ZrMo3C4 in I4/mmm, on the lattice of ZrTa3C4
functional: DFT-PBEsol
N(E) within ~0.2 eV of E_F: 0.592 states/eV per atom

Sc3Sb2 in R-3m, using the Sc3Bi2 cell parameters
functional: DFT (r2SCAN)
mean nearest-neighbour (NN) spacing: 2.924 angstrom
avg. 1NN shell distance (Sb site): 3.105 angstrom

MoZn3Ga3 in R-3m
functional: DFT (r2SCAN)
mass per unit volume: 7.457 g cm⁻³
mean nearest-neighbour (NN) spacing: 2.668 angstrom
a-axis length: 5.336 angstrom
unit-cell parameter c: 13.58 angstrom
average of the 12 shortest interatomic distances from the Mo site: 2.703 angstrom

LuAl2GaN4 in Pmm2
functional: DFT (r2SCAN)
calculated E_g: 2.7 eV

MgSnS2 in P63mc
functional: r²SCAN+rVV10
calculated minimum direct band gap: 2.080 eV

La2AlGaO6 in R-3
functional: TPSSh
calculated E_g: 5.3 eV

Li2TeIBr5 in Cm, uniaxial strain ∥ [100]: +1%
functional: rVV10
minimum optical phonon frequency ω_min at the Γ point (imaginary modes negative): 56.10 1/cm

Rb2LaYO4 in P2/m
functional: SevenNet-0 (machine-learned potential)
elastic Debye temperature θ_D: 323.8 K

La3Y3MgIn2Al3 in Imm2
functional: vdW-DF3-opt1
remark: doubtful: it includes the strain energy of another functional's geometry
ΔH_f: -0.4 eV per atom

ZnGa3Ge4 in Imm2
functional: PET-OMAD-S (machine-learned potential)
remark: doubtful: it relaxed to a cell whose proportions differ from the given one's by over 8%
volume: 18 Å³ per atom

Mg3PtAu2 in P4/mmm
functional: DFT-PBEsol
ρλ along the c-axis: 12.25 10⁻¹⁶ Ω m²

TiMoNbIr in F-43m, on the lattice of TiTaNbIr
functional: DFT-PBEsol
calculated E_g: 0.0 eV

Ba4BiSbO8 in Cmmm
functional: r²SCANh
calculated minimum direct band gap: 3.228 eV

La2AsSe in P4/mmm
functional: AM05
remark: without LO-TO splitting
highest phonon wavenumber at q = 0 (without LO–TO splitting): 186 1/cm

Rb2CsKAg4Se4 in C2/m
functional: hybrid DFT (HSE06)
average of the 3 shortest interatomic distances from the Se site: 2.643 angstrom

Sc2TiN3 in P-3m1, using the Sc2HfN3 cell parameters
functional: DFT (r2SCAN)
N(E) within ~0.2 eV of E_F: 0.255 states/eV per atom
unscreened plasma energy averaged over polarisation directions: 4.089 eV
Drude plasma frequency for light polarized in the basal plane: 4.621 eV
intraband plasma frequency ω_p (E ∥ c): 2.730 eV
direction-averaged ρλ: 16.55 10⁻¹⁶ Ω m²
in-plane ρλ product: 13.07 10⁻¹⁶ Ω m²

AlGa3P2Sb2 in C2, -2% biaxial strain in the (100) plane
functional: DFT-PBEsol
remark: doubtful
one-third of the trace of the high-frequency dielectric tensor: 13.06
polarization-averaged long-wavelength refractive index: 3.614

Bi2N in R-3m
functional: r²SCAN+D3(BJ)
calculated E_g: 0.0 eV

half-Heusler MgPtSb in F-43m, +1% equibiaxial strain in (110)
functional: vdW-DF-cx
remark: without LO-TO splitting
highest phonon wavenumber at q = 0 (without LO–TO splitting): 240 1/cm

Sc2GaN3 in C2/m
functional: hybrid DFT (HSE06)
ΔH_f: -1.4 eV per atom

HfAu4 in I4/m, uniaxial strain ∥ [001]: +0.5%
functional: DFT-PBEsol
N(E) within ~0.2 eV of E_F: 0.291 states/eV per atom
total energy per atom referenced to zero strain: 0.062 meV per atom
axial stress under uniaxial loading (tensile positive): 0.280 GPa

La2Co2O3S2 in I4/mmm
functional: r²SCAN+rVV10
remark: not the ground state
ΔH_f: -2.3 eV per atom

PdTeSe in P21/c
functional: rVV10
N(E) within ~0.4 eV of E_F: 0.585 states/eV per atom

MnHfCl6 in R-3
functional: DFT (r2SCAN)
mass per unit volume: 3.801 g cm⁻³
mean nearest-neighbour (NN) spacing: 2.467 angstrom
a-axis length: 6.277 angstrom
unit-cell parameter c: 17.14 angstrom
average of the 2 shortest interatomic distances from the Cl site: 2.496 angstrom

NaScBi2O6 in R3, -1.5% equibiaxial strain in (0001)
functional: r²SCAN+D3(BJ)
volume: 14 Å³ per atom

Mo3Al5 in Cmmm
functional: DFT-PBEsol
compression modulus: 166 GPa

YPdAuAg in F222
functional: hybrid DFT (HSE06)
volume: 19 Å³ per atom

IrSF in P3m1, under 4 GPa
functional: DD-PBE0
calculated minimum direct band gap: 2.833 eV

PbCd4Te2Se3 in Cm
functional: DFT (r2SCAN)
minimum optical phonon frequency ω_min at the Γ point (imaginary modes negative): 25.48 1/cm

TiAuIn2 in P4/mmm, -3.6% uniaxial strain along [001]
functional: rev-vdW-DF2
remark: without LO-TO splitting
highest phonon wavenumber at q = 0 (without LO–TO splitting): 221 1/cm

Cd3ZnS4 in P-43m
functional: DFT (r2SCAN)
volume: 24 Å³ per atom

TaNbCo3Cu in R3m, +1.5% equibiaxial strain in (0001)
functional: PET-OMat-S (machine-learned potential)
remark: without LO-TO splitting
highest phonon wavenumber at q = 0 (without LO–TO splitting): 372 1/cm